Calculated properties

| compound | symmetry | case | functional | remark | result |
|---|---|---|---|---|---|
| Mo_i in amorphous La2O3 | - | charge +1, Fermi level at the gap centre, ⟨lowest-energy site⟩ averaged over the simulation cells | r²SCAN | not checked against measurements; a learned potential made the glass; charge or spin leaves the guest in some cells; the glass settled further in some cells | solution energy (against bulk Mo) 2.31 eV; solution energy (against a free Mo atom) -3.31 eV |
| TaSi2 | #180 | Ta-site Ni, element-rich limits at μi = μi(pure element) or where a vacancy formation energy reaches zero, other compounds neglected | r²SCAN | not checked against measurements | solution energy (Ta-rich, Ni from bulk Ni) 2.47 eV; solution energy (Si-rich, Ni from bulk Ni) 1.09 eV |
| an extra Ru atom in amorphous In2O3 | - | charge +4, Fermi level at mid-gap, mean over cells' lowest sites | PBEsol on r2SCAN geometries | not checked against measurements; a learned potential made the glass; an electronic state is unsure; charge or spin leaves the guest in some cells | solution energy (against bulk Ru) -2.32 eV; solution energy (against a free Ru atom) -10.08 eV |
| WN | #221 | N-site Au | r²SCAN | not checked against measurements | solution energy (against bulk Au and N2) 5.51 eV |
| NiAl | Pm-3m | Ge on Al's site | optB86b-vdW on r2SCAN geometries | not checked against measurements | solution energy (against bulk Ge and bulk Al) 1.03 eV |
| hydrogenated amorphous carbon (a-C:H) with 36% H (modelled as C96H54) | - | one Ne atom, at one cell's lowest site, centred 2.38 Å from the nearest atom of the undisturbed glass, closest contact Ne to H 2.43 Å | rev-vdW-DF2 on r2SCAN+rVV10 geometries | not checked against measurements; the glass is a bond-switching model | solution energy (from the free gas, negative if bound) 0.03 eV |
| Cu | Fm-3m | interstitial B, most stable site, B next to 6 Cu, B taken from B2H6 with release of H2 | r²SCAN | this method missed its lab check on heats of solution | solution energy (without zero-point energy) 1.82 eV; solution energy (with zero-point energy) 1.49 eV |
| organosilicate glass (SiCOH) with one methyl group to each Si (modelled as Si22C22O33H66) | - | one Ar atom, at one cell's lowest site, centred 2.22 Å from the nearest atom of the undisturbed glass, closest contact Ar to H 2.74 Å | PBE0-D3(BJ) on r2SCAN+rVV10 geometries | not checked against measurements; the glass is a bond-switching model | solution energy (from the free gas, negative if bound) -0.11 eV |
| an extra Ru atom in amorphous SiOₓ with x = 1.5 | - | charge +2, Fermi level at mid-gap, mean over cells' lowest sites | PBEsol on r2SCAN geometries | not checked against measurements; the glass is a bond-switching model; the glass settled further in some cells | solution energy (against bulk Ru) 4.44 eV; solution energy (against a free Ru atom) -3.33 eV |
| RuAl | Pm-3m | W on Ru's site | PBEsol on r2SCAN geometries | not checked against measurements | solution energy (against bulk W and bulk Ru) 1.45 eV |
| TiTaN2 | #141 | Ta-site Co, alloy with an ordered atomic arrangement | r²SCAN | not checked against measurements | solution energy (against bulk Co and bulk Ta) 1.39 eV |
| NbN | #187 | Cu interstitial | optB86b-vdW on r2SCAN geometries | not checked against measurements | solution energy (against bulk Cu) 6.92 eV |
| vitreous Si2N2O | - | one N2 molecule, guest in the most stable position of one cell, its centre 2.38 Å from the nearest atom of the empty glass, nearest guest–host pair N–O at 2.51 Å | PBE0-D3(BJ) on r2SCAN+rVV10 geometries | not checked against measurements; a learned potential made the glass; for the intact gas, which may also react with the glass | solution energy (from the free gas, negative if bound) 0.74 eV |
| amorphous SiO2 of ordinary density, built by bond switching | - | one triplet O2 molecule, at one cell's lowest site, centred 3.07 Å from the nearest atom of the undisturbed glass, closest contact O to O 2.97 Å | r2SCAN+rVV10 | not checked against measurements; the glass is a bond-switching model; the search can miss sites where the gas takes an electron or reacts | solution energy (from the free gas, negative if bound) -0.32 eV; zero-point correction to the solution energy 0.02 eV |
| an extra Na atom in phosphosilicate glass with one P to eight Si | - | charge +1, Fermi level at mid-gap, mean over cells' lowest sites | PBEsol on r2SCAN geometries | not checked against measurements; the glass is a bond-switching model | solution energy (against bulk Na) -1.90 eV; solution energy (against a free Na atom) -3.06 eV |
| W | #229 | H trapped at a vacancy, hydrogen uptake from gaseous H2 at a site bordered by 5 W, counting the cost of creating the vacancy | r2SCAN+rVV10 on rescaled r2SCAN geometries | not checked against measurements | solution energy (without zero-point energy) 3.31 eV |
| single Ga atom inserted into an organosilicate glass network (SiCOH) with a 2:3 ratio of methyl groups to Si atoms | - | charge state 0, ground-state site in each structural model, averaged over models | HSE06 on r2SCAN geometries | not checked against measurements; the glass is a bond-switching model | solution energy (against a free Ga atom) -0.07 eV |
| TiN | Fm-3m | interstitial Cu | PBEsol on r2SCAN geometries | not checked against measurements | solution energy (against bulk Cu) 7.67 eV |
| Ni3Si | #221 | O trapped at a vacancy of Ni, O with 1 Si and 2 Ni neighbors, including Ni vacancy formation, chemical potentials from gaseous O2 for O and the pure element for Ni | RPBE on rescaled r2SCAN geometries | not checked against measurements | solution energy (without zero-point energy) 1.34 eV; solution energy (with zero-point energy from r2SCAN) 1.37 eV |
| TaC | Fm-3m | O trapped at a vacancy of C, O next to 6 Ta, including the vacancy's formation, O taken from H2O with release of H2, removed C referred to the pure element | r²SCAN | not checked against measurements | solution energy (without zero-point energy) 0.03 eV; solution energy (with zero-point energy) -0.22 eV |
| vitreous Ta2O5 | - | one He atom, guest in the most stable position of one cell, its centre 2.79 Å from the nearest atom of the empty glass, nearest guest–host pair He–O at 2.80 Å | rev-vdW-DF2 on r2SCAN+rVV10 geometries | not checked against measurements; a learned potential made the glass | solution energy (from the free gas, negative if bound) -0.02 eV |
| porous organosilicate glass (SiCOH) with two methyl groups to three Si (modelled as Si27C18O45H54) | - | one Ne atom, at one cell's lowest site, centred 2.46 Å from the nearest atom of the undisturbed glass, closest contact Ne to H 2.54 Å | PBE0-D3(BJ) on r2SCAN+rVV10 geometries | not checked against measurements; the glass is a bond-switching model | solution energy (from the free gas, negative if bound) -0.07 eV |
| Pt | #225 | B trapped at a vacancy, 5-fold Pt-coordinated B, including the cost of creating the vacancy, α-rhombohedral B reference state | r2SCAN+rVV10 on rescaled r2SCAN geometries | not checked against measurements; run without spin, though r2SCAN would give the crystal moments | solution energy (without zero-point energy) 0.22 eV |
| Mg_i in amorphous WN | - | geometry-optimized from the largest cavities, site average | PBEsol on r2SCAN geometries | not checked against measurements; a learned potential made the glass; the glass settled further at some sites | solution energy (against bulk Mg) -1.39 eV |
| Al3Sc | Pm-3m | interstitial H, most stable site, H taken from H2 gas | r2SCAN+rVV10 on rescaled r2SCAN geometries | not checked against measurements | solution energy (without zero-point energy) 0.68 eV; solution energy (with zero-point energy from r2SCAN) 0.72 eV |
| TaN | #187 | O interstitial, lowest-energy site, O coordinated by 3 Ta and 6 N, relative to gas-phase O2 | PBEsol on rescaled r2SCAN geometries | not checked against measurements | solution energy (without zero-point energy) 0.33 eV; solution energy (with zero-point energy from r2SCAN) 0.42 eV |
| vitreous HfO2 | - | one Ne atom, guest in the most stable position of one cell, its centre 1.71 Å from the nearest atom of the empty glass, nearest guest–host pair Ne–O at 2.43 Å | r2SCAN on r2SCAN+rVV10 geometries | not checked against measurements; a learned potential made the glass; bonds of the glass change | solution energy (from the free gas, negative if bound) 1.14 eV |
| TiAl3 | #139 | Al-site Na, energetically preferred inequivalent site, rich-limit μ set by the bulk elements or by vacancies forming spontaneously, secondary compounds excluded | optB86b-vdW on r2SCAN geometries | not checked against measurements | solution energy (Ti-rich, Na from bulk Na) 1.96 eV; solution energy (Al-rich, Na from bulk Na) 2.50 eV |
| TiC | #225 | C-site Co | RPBE on r2SCAN geometries | not checked against measurements | solution energy (against bulk Co and diamond) 3.80 eV |
| Mo2C | #60 | Ru interstitial | RPBE on r2SCAN geometries | not checked against measurements; a lower, disordered structure isn't counted | solution energy (against bulk Ru) 5.27 eV |
| TiAl | #123 | N trapped at a vacancy of Al, N with 1 Al and 4 Ti neighbors, including Al vacancy formation, chemical potentials from gaseous N2 for N and the pure element for Al | PBEsol on rescaled r2SCAN geometries | not checked against measurements; run without spin, though r2SCAN would give the crystal moments | solution energy (without zero-point energy) -0.28 eV; solution energy (with zero-point energy from r2SCAN) -0.26 eV |
| interstitial Ni impurity in hydrogenated silicon carbonitride dielectric (amorphous SiCN:H, [H] = 39 at.%) | - | charge -1, Fermi level at the gap centre, ⟨lowest-energy site⟩ averaged over the simulation cells | r2SCAN+rVV10 on r2SCAN geometries | not checked against measurements; the glass is a bond-switching model | solution energy (against bulk Ni) 2.08 eV; solution energy (against a free Ni atom) -2.76 eV |